| Crystal | Case | Theory | Remark | Result |
|---|---|---|---|---|
| H interstitial in low-density amorphous InGaZnO<sub>4</sub> (4.75 g/cm³) | sample #8 (168 atoms), Fermi level at the CBM, relative to ½H<sub>2</sub> | DD-PBE0 | a learned potential made the glass; not checked against measurements; includes a lasting rearrangement of the glass | formation energy of a hydroxyl with two nearby trapped electrons at the most stable site in charge state -1 -1.11 eV |
| hydroxylated α-cristobalite SiO<sub>2</sub>(101) (single silanols, 4.9 OH/nm²) | reaction O-SiH2(NEt2)* + OH → O-SiH(NEt2)* + H2O (hydrogen abstraction by a radical; following O-H* + SiH2(NEt2)2 → O-SiH2(NEt2)* + HNEt2; the grafted Si is bonded to one O of the surface), 1.63 nm² supercell | r2SCAN+rVV10 | not checked against measurements; no saddle was found | activation barrier (from the start of the path) 0.00 eV; largest energy rise from any state to any later state along the reaction coordinate, including product desorption 0.64 eV |